DFT results

Q: What does LAK on r²SCAN geometries give for a Ga atom (bonded to 5 O; to 4 O without the defect; 2.49 Å from the defect) at interstitial H (charge -1; as a hydroxyl; nearest metals Ga at 2.2 Å, Ga at 2.5 Å, Ga at 2.7 Å, Zn at 2.8 Å and In at 3.0 Å) in InGaZnO$_4$ (amorphous) (remark: such values missed their lab check; a learned potential made the glass; metals trap two of the electrons, and in HSE06 such forms are almost never as stable as charge +1; includes a lasting rearrangement of the glass; the sign means little, as η is near 1)?
A: The quadrupole coupling C_Q of ⁷¹Ga is 18.8 MHz.

Task: estimate the r²SCAN with semicore states result for a Ga atom (bonded to 4 O at 1.80 to 1.87 Å) (the lower in coupling of 2 such) in amorphous oxide of Ga and Zn in the atomic ratio 2:1 (no defects, quench #1) (remark: such values missed their lab check; a learned potential made the glass).
Answer: quadrupole coupling C_Q of ⁷¹Ga -14.8 MHz

Q: What does DFT-r2SCAN give for a Ga atom (bonded to 5 O; 1.92 Å from the defect) at an O vacancy (charge +2; the missing O was bonded to 3 Ga; nearest metals Ga at 1.9 Å, Ga at 2.1 Å, Ga at 2.3 Å, Ga at 3.0 Å and Ga at 3.1 Å) in amorphous Ga2O3 (remark: such values missed their lab check; a learned potential made the glass; includes a lasting rearrangement of the glass)?
A: The quadrupole coupling C_Q of ⁷¹Ga is 17.2 MHz and the field-gradient asymmetry η is 0.09.

Q: What does HSE06 on r²SCAN geometries give for a Ga atom (bonded to 5 O; 3.99 Å from the defect) at an O vacancy holding one H (charge -1; as H on metal; the missing O was bonded to 4 In; nearest metals In at 2.0 Å, In at 2.1 Å, In at 2.2 Å, In at 2.8 Å and Ga at 3.3 Å) in amorphous oxide of In and Ga in the atomic ratio 1:2 (remark: such values missed their lab check; a learned potential made the glass; metals trap two of the electrons, and in HSE06 such forms are almost never as stable as charge +1)?
A: The quadrupole coupling C_Q of ⁷¹Ga is -15.2 MHz.